First-principles data

- SiO₂(101) (α-cristobalite, 4.9 single silanols/nm²), band of the Si-O stretch of OH bonded to Si (mixed with the bend of OH bonded to Si; motion of the slab's own bonds; the lower in wavenumber of 2 such; one mode per cell) at the reacting site after the step O-H* + Hf(MeCp)2Me(OMe) → O-Hf(MeCp)2Me* + MeOH, 1.6 nm² per periodic cell: rev-vdW-DF2 (remark: such values missed their lab check in r2SCAN+rVV10; the product may have lower forms) harmonic wavenumber 896 cm-1